Calculated properties

When C8H18Cl2Cu2S2 [P21/c, no. 14] is calculated with r2SCAN+rVV10, the distance to the next valence band is 0.00 eV.
We ran r2SCAN+rVV10 on Ba2AlS4 [P-1] and found that its distance to the next valence band is 0.00 eV.
When ThNI [P4/nmm, no. 129] is calculated with r2SCAN+rVV10, the distance to the next valence band is 0.00 eV.
We ran r²SCAN on SrZnBe2F8 (strontium zinc beryllium fluoride) [C2/m, no. 12] and found that its distance to the next valence band is 0.31 eV.